According to RPBE//rev-vdW-DF2, the reaction iPr-amd* → CH3CH(CH3)NC(CH3)NC(CH3)CH3* + H* on Al-terminated NiAl(100) (iPr-amd: N,N'-diisopropylacetamidinate) (remark: not checked against measurements) has a reaction energy (each species adsorbed separately) of 0.02 eV. At the optB88-vdW//rev-vdW-DF2 level, Ir(CH2CH)(C2H4)* → Ir(C2H4)* + CH2CH* on Ir(100) (remark: this method puts whole depositions too far uphill) shows a reaction energy (each species adsorbed separately) of -0.14 eV. At the r²SCAN+rVV10 level, the reaction Si-H + CH3OH → Si-OCH3 + H2 of one molecule with one Si-H bond in a-Si:H with C_H = 10 at.% (simulation cell: H12Si108) (typical bond of 1.49 Å, target Si with 1 H and 3 Si neighbours, departing H with 1 Si neighbours) (remark: this method missed its lab check on reaction energies; a learned potential made the glass; some cells of the glass have a lower form) shows a reaction energy (from the free gas and the empty glass, with the by-product removed to the gas, negative if favourable) of -0.09 eV. According to RPBE//rev-vdW-DF2, Al(CH3)F* → AlF* + CH3* on Al-terminated Ni2Al3(10-11) (remark: this method puts whole depositions too far uphill) has a reaction energy (each species adsorbed separately) of -0.40 eV. At the r²SCAN+rVV10//rev-vdW-DF2 level, the reaction HI* → H* + I* on Al/Cu-terminated η2-CuAl(001) (axes b < c < a) (remark: not checked against measurements) shows a reaction energy (each species adsorbed separately) of -1.77 eV. At the r²SCAN+rVV10//rev-vdW-DF2 level, the elementary step SiH(CH3)3* + * → Si(CH3)3* + H* on Ni(111) (remark: not checked against measurements) shows a reaction energy (each species adsorbed separately) of -1.11 eV. According to RPBE//r²SCAN+rVV10, the etch step (*Ge)2GeCl2 → the surface without it + GeCl2(g) (GeCl2 leaving; once the site has reacted with 1 HCl) on chlorine-passivated Si0.5Ge0.5(100)-2×1 surface with a single Cl bonded to every dimer atom (at the Ge that starts bonded to Cl at 2.17, Cl at 2.18, Ge at 2.45 and Ge at 2.46 Å, whose 2.45 Å bond breaks, whose 2.46 Å bond breaks, 1.22 nm² cell) (remark: not checked against measurements; includes the strain of a crowded layer; one random arrangement of the alloy) has a reaction energy (to the adsorbed products, before desorption) of 0.15 eV. At the r²SCAN+rVV10 level, the etch step (*Si)3SiCl + Br2(g) → (*Si)2SiBrCl + *SiBr (Br2 breaking the Si-Si back bond) on Si(111) with a full layer of Cl, one on each top Si atom (cell area 1.15 nm²) (remark: not checked against measurements; an adsorbed atom ends beneath the surface) shows a reaction energy (from the separated reactants to the product, at the best site found) of 2.41 eV. At the r²SCAN+rVV10//rev-vdW-DF2 level, cyclo[CH(SiH2)CHCHCHCH]* → cyclo[CH(SiH)CHCHCHCH]* + H* on the Mo/Si-terminated tetragonal MoSi2(110) surface (remark: not checked against measurements) shows a reaction energy (each species adsorbed separately) of 0.21 eV. According to r²SCAN+rVV10, the etch step O2(g) → 2 O (each on 3 Ta) (O2 breaking its O-O bond) on bare θ-TaN(0001), ending in Ta (0.89 nm² cell) (remark: not checked against measurements; its electronic state is in doubt; the surface is metastable, as it has a lower form) has a reaction energy (from the separated reactants to the product) of -11.58 eV. At the rev-vdW-DF2 level, the reaction Ru(chd)(CO)3* → Ru(cyclo[CH2CHCHCHCHCH])(CO)3* + H* on Ru(10-15) (chd: 1,3-cyclohexadiene) (remark: this method puts whole depositions too far uphill; an adsorbate's ring lies on the surface, and has nearly left its metal) shows a reaction energy (each species adsorbed separately) of -0.85 eV. According to rev-vdW-DF2, the reaction Rh(cyclo[CH2CH2CHCHCH2CHCHCH])(acac)* → Rh(acac)* + cyclo[CH2CH2CHCHCH2CHCHCH]* on Rh(100) (acac: acetylacetonate) (remark: this method puts whole depositions too far uphill) has a reaction energy (each species adsorbed separately) of -0.28 eV. According to r²SCAN+rVV10//rev-vdW-DF2, the NiSi(010) surface step Si3H8(ad) → SiH3SiH2SiH2(ad) + H(ad) (Ni/Si-terminated, cell edges b < a < c) (remark: not checked against measurements; an adsorbate has partly split) has a reaction energy (each species adsorbed separately) of -1.24 eV. According to rev-vdW-DF2, SiH4* → SiH3* + H* on Si-terminated IrSi(011) (b < a < c) with 7.6 Si nm⁻² preadsorbed (A = 1.57 nm²) (remark: not checked against measurements) has a reaction energy (each species adsorbed separately) of -0.88 eV. According to r²SCAN+rVV10, the ligand transfer F* + Si(CH3)4 → CH3* + SiF(CH3)3, which hands CH3 to a top Ga atom (originally bonded to 3 N and 3 F) on GaN(0001) with 0.75 ML F (relative to top-layer Ga) (cell area 1.40 nm²) (remark: not checked against measurements; other bonds change too; the polar slab has an unscreened field) has a reaction energy (from the most strongly bound state found to the separated products) of 1.42 eV. At the RPBE//rev-vdW-DF2 level, the surface step AlH2(CH3)* → AlH2* + CH3* on Al-terminated ZrAl3(110) with the D0₂₃ structure (remark: this method puts whole depositions too far uphill) shows a reaction energy (each species adsorbed separately) of 0.56 eV.